an isolated pair of neutral B and Nb atoms, lowest electronic state found, spin-unrestricted / scalar-relativistic LDA (remark: unlike r2SCAN's) / number of excess majority-spin electrons at a distance of 1.6 Å 0.00
an isolated pair of neutral Ar and As atoms, lowest electronic state found, spin-unrestricted / scalar-relativistic MP2 (remark: unlike r2SCAN's) / number of excess majority-spin electrons at a distance of 0.8 Å 1
isolated B⁰–Co⁰ atom pair, lowest-energy state found, separate α and β spatial orbitals / scalar-relativistic r²SCAN / number of excess majority-spin electrons at a distance of 0.35 Å 0.00 / number of excess majority-spin electrons at a distance of 0.4 Å 2 / number of excess majority-spin electrons at a distance of 0.45 Å 2 / number of excess majority-spin electrons at a distance of 0.5 Å 2 / number of excess majority-spin electrons at a distance of 0.6 Å 2 / number of excess majority-spin electrons at a distance of 0.8 Å 0.00
isolated Ne⁰–Lu⁰ atom pair, lowest-energy state found, separate α and β spatial orbitals / scalar-relativistic r²SCAN / number of excess majority-spin electrons at a distance of 2.4 Å 1 / number of excess majority-spin electrons at a distance of 2.6 Å 1 / number of excess majority-spin electrons at a distance of 2.8 Å 1 / number of excess majority-spin electrons at a distance of 3 Å 1 / number of excess majority-spin electrons at a distance of 3.25 Å 1
isolated Ni⁰–Tc⁰ atom pair, lowest-energy state found, separate α and β spatial orbitals / scalar-relativistic MP2 (remark: unlike r2SCAN's) / number of excess majority-spin electrons at a distance of 0.6 Å 1
isolated S⁰–Cd⁰ atom pair, lowest-energy state found, separate α and β spatial orbitals / scalar-relativistic r²SCAN / number of excess majority-spin electrons at a distance of 1.2 Å 0.00 / number of excess majority-spin electrons at a distance of 1.3 Å 0.00 / number of excess majority-spin electrons at a distance of 1.4 Å 0.00 / number of excess majority-spin electrons at a distance of 1.5 Å 0.00 / number of excess majority-spin electrons at a distance of 1.6 Å 0.00 / number of excess majority-spin electrons at a distance of 1.8 Å 0.00
an isolated pair of neutral Co and Pb atoms, lowest electronic state found, spin-unrestricted / scalar-relativistic r²SCAN / number of excess majority-spin electrons at a distance of 0.8 Å 3 / number of excess majority-spin electrons at a distance of 0.9 Å 3 / number of excess majority-spin electrons at a distance of 1 Å 3 / number of excess majority-spin electrons at a distance of 1.1 Å 3 / number of excess majority-spin electrons at a distance of 1.2 Å 3 / number of excess majority-spin electrons at a distance of 1.3 Å 1
an isolated pair of neutral Ti and Sn atoms, lowest electronic state found, spin-unrestricted / scalar-relativistic CCSD(T) (remark: unlike r2SCAN's) / number of excess majority-spin electrons at a distance of 0.5 Å 4 / number of excess majority-spin electrons at a distance of 2 Å 0.00 / number of excess majority-spin electrons at a distance of 2.4 Å 0.00
an isolated pair of neutral P and Te atoms, lowest electronic state found, spin-unrestricted / scalar-relativistic r²SCAN / number of excess majority-spin electrons at a distance of 0.25 Å 1 / number of excess majority-spin electrons at a distance of 0.3 Å 1 / number of excess majority-spin electrons at a distance of 0.35 Å 1 / number of excess majority-spin electrons at a distance of 0.45 Å 3 / number of excess majority-spin electrons at a distance of 0.5 Å 3 / number of excess majority-spin electrons at a distance of 0.6 Å 1
isolated F⁰–Mo⁰ atom pair, lowest-energy state found, separate α and β spatial orbitals / scalar-relativistic Hartree-Fock (remark: unlike r2SCAN's) / number of excess majority-spin electrons at a distance of 1.3 Å 5
an isolated pair of neutral He and Xe atoms, lowest electronic state found, spin-unrestricted / scalar-relativistic r²SCAN / number of excess majority-spin electrons at a distance of 1.3 Å 0.00 / number of excess majority-spin electrons at a distance of 1.4 Å 0.00 / number of excess majority-spin electrons at a distance of 1.5 Å 0.00 / number of excess majority-spin electrons at a distance of 1.6 Å 0.00 / number of excess majority-spin electrons at a distance of 1.8 Å 0.00 / number of excess majority-spin electrons at a distance of 2 Å 0.00
isolated Ba⁰–Os⁰ atom pair, lowest-energy state found, separate α and β spatial orbitals / scalar-relativistic r²SCAN / number of excess majority-spin electrons at a distance of 1.6 Å 0.00 / number of excess majority-spin electrons at a distance of 1.8 Å 0.00 / number of excess majority-spin electrons at a distance of 2 Å 2 / number of excess majority-spin electrons at a distance of 2.2 Å 2
isolated Os⁰–Au⁰ atom pair, lowest-energy state found, separate α and β spatial orbitals / scalar-relativistic r²SCAN / number of excess majority-spin electrons at a distance of 1.6 Å 3 / number of excess majority-spin electrons at a distance of 1.8 Å 3 / number of excess majority-spin electrons at a distance of 2 Å 5 / number of excess majority-spin electrons at a distance of 2.2 Å 5 / number of excess majority-spin electrons at a distance of 2.4 Å 5
isolated Lu⁰–Ir⁰ atom pair, lowest-energy state found, separate α and β spatial orbitals / scalar-relativistic r²SCAN (remark: spin-contaminated, so the true ground state's may differ) / number of excess majority-spin electrons at a distance of 1.3 Å 0.00 / number of excess majority-spin electrons at a distance of 1.4 Å 0.00
isolated Cl⁰–Ca⁰ atom pair, lowest-energy state found, separate α and β spatial orbitals / scalar-relativistic r²SCAN / number of excess majority-spin electrons at a distance of 0.8 Å 3 / number of excess majority-spin electrons at a distance of 0.9 Å 3 / number of excess majority-spin electrons at a distance of 1 Å 3 / number of excess majority-spin electrons at a distance of 1.1 Å 1 / number of excess majority-spin electrons at a distance of 1.2 Å 1 / number of excess majority-spin electrons at a distance of 1.3 Å 1
an isolated pair of neutral Mg and Ag atoms, lowest electronic state found, spin-unrestricted / scalar-relativistic r²SCAN (remark: spin-contaminated, so the true ground state's may differ) / number of excess majority-spin electrons at a distance of 1 Å 1 / number of excess majority-spin electrons at a distance of 1.1 Å 1
isolated B⁰–Ir⁰ atom pair, lowest-energy state found, separate α and β spatial orbitals / scalar-relativistic r²SCAN (remark: spin-contaminated, so the true ground state's may differ) / number of excess majority-spin electrons at a distance of 0.9 Å 0.00
an isolated pair of neutral Mn and Lu atoms, lowest electronic state found, spin-unrestricted / scalar-relativistic r²SCAN / number of excess majority-spin electrons at a distance of 0.3 Å 2 / number of excess majority-spin electrons at a distance of 0.35 Å 2 / number of excess majority-spin electrons at a distance of 0.4 Å 0.00 / number of excess majority-spin electrons at a distance of 0.45 Å 0.00 / number of excess majority-spin electrons at a distance of 0.5 Å 0.00 / number of excess majority-spin electrons at a distance of 0.6 Å 0.00
isolated Cu⁰–Rh⁰ atom pair, lowest-energy state found, separate α and β spatial orbitals / scalar-relativistic Hartree-Fock (remark: unlike r2SCAN's) / number of excess majority-spin electrons at a distance of 0.4 Å 2 / number of excess majority-spin electrons at a distance of 0.45 Å 2 / number of excess majority-spin electrons at a distance of 0.5 Å 2 / number of excess majority-spin electrons at a distance of 0.6 Å 2 / number of excess majority-spin electrons at a distance of 0.7 Å 2 / number of excess majority-spin electrons at a distance of 0.8 Å 2
an isolated pair of neutral Mn and Pt atoms, lowest electronic state found, spin-unrestricted / scalar-relativistic Hartree-Fock (remark: unlike r2SCAN's) / number of excess majority-spin electrons at a distance of 1.2 Å 3 / number of excess majority-spin electrons at a distance of 1.3 Å 3
isolated Mo⁰–Tc⁰ atom pair, lowest-energy state found, separate α and β spatial orbitals / scalar-relativistic r²SCAN (remark: spin-contaminated, so the true ground state's may differ) / number of excess majority-spin electrons at a distance of 0.4 Å 1 / number of excess majority-spin electrons at a distance of 0.8 Å 1 / number of excess majority-spin electrons at a distance of 1.2 Å 1 / number of excess majority-spin electrons at a distance of 1.8 Å 1 / number of excess majority-spin electrons at a distance of 2 Å 1
isolated K⁰–Sb⁰ atom pair, lowest-energy state found, separate α and β spatial orbitals / scalar-relativistic r²SCAN (remark: spin-contaminated, so the true ground state's may differ) / number of excess majority-spin electrons at a distance of 0.25 Å 0.00
isolated Sc⁰–Br⁰ atom pair, lowest-energy state found, separate α and β spatial orbitals / scalar-relativistic Hartree-Fock (remark: unlike r2SCAN's) / number of excess majority-spin electrons at a distance of 0.9 Å 2 / number of excess majority-spin electrons at a distance of 1.3 Å 0.00
isolated Mn⁰–Ru⁰ atom pair, lowest-energy state found, separate α and β spatial orbitals / scalar-relativistic r²SCAN / number of excess majority-spin electrons at a distance of 1.2 Å 3 / number of excess majority-spin electrons at a distance of 1.3 Å 3 / number of excess majority-spin electrons at a distance of 1.4 Å 1 / number of excess majority-spin electrons at a distance of 1.5 Å 1 / number of excess majority-spin electrons at a distance of 1.6 Å 3
an isolated pair of neutral K and Tc atoms, lowest electronic state found, spin-unrestricted / scalar-relativistic r²SCAN (remark: spin-contaminated, so the true ground state's may differ) / number of excess majority-spin electrons at a distance of 1.5 Å 0.00 / number of excess majority-spin electrons at a distance of 1.6 Å 0.00
isolated Kr⁰–La⁰ atom pair, lowest-energy state found, separate α and β spatial orbitals / scalar-relativistic r²SCAN / number of excess majority-spin electrons at a distance of 1.4 Å 3 / number of excess majority-spin electrons at a distance of 1.5 Å 3 / number of excess majority-spin electrons at a distance of 1.6 Å 3 / number of excess majority-spin electrons at a distance of 1.8 Å 1 / number of excess majority-spin electrons at a distance of 2 Å 1 / number of excess majority-spin electrons at a distance of 2.2 Å 1
an isolated pair of neutral Si and Cs atoms, lowest electronic state found, spin-unrestricted / scalar-relativistic LDA (remark: unlike r2SCAN's) / number of excess majority-spin electrons at a distance of 1.1 Å 1 / number of excess majority-spin electrons at a distance of 2.4 Å 1
isolated Ar⁰–Cs⁰ atom pair, lowest-energy state found, separate α and β spatial orbitals / scalar-relativistic ωB97M-V (remark: unlike r2SCAN's) / number of excess majority-spin electrons at a distance of 1.1 Å 1
isolated Zn⁰–Au⁰ atom pair, lowest-energy state found, separate α and β spatial orbitals / scalar-relativistic r²SCAN / number of excess majority-spin electrons at a distance of 0.35 Å 3 / number of excess majority-spin electrons at a distance of 0.4 Å 3 / number of excess majority-spin electrons at a distance of 0.45 Å 3 / number of excess majority-spin electrons at a distance of 0.5 Å 1 / number of excess majority-spin electrons at a distance of 0.6 Å 1 / number of excess majority-spin electrons at a distance of 0.7 Å 1
isolated Ir⁰–Tl⁰ atom pair, lowest-energy state found, separate α and β spatial orbitals / scalar-relativistic LDA (remark: unlike r2SCAN's) / number of excess majority-spin electrons at a distance of 1.8 Å 0.00
isolated Ga⁰–Ba⁰ atom pair, lowest-energy state found, separate α and β spatial orbitals / scalar-relativistic CCSD(T) (remark: unlike r2SCAN's) / number of excess majority-spin electrons at a distance of 0.6 Å 1 / number of excess majority-spin electrons at a distance of 0.8 Å 1
an isolated pair of neutral Li and Y atoms, lowest electronic state found, spin-unrestricted / scalar-relativistic r²SCAN / number of excess majority-spin electrons at a distance of 1.4 Å 2 / number of excess majority-spin electrons at a distance of 1.5 Å 2 / number of excess majority-spin electrons at a distance of 1.6 Å 2 / number of excess majority-spin electrons at a distance of 1.8 Å 2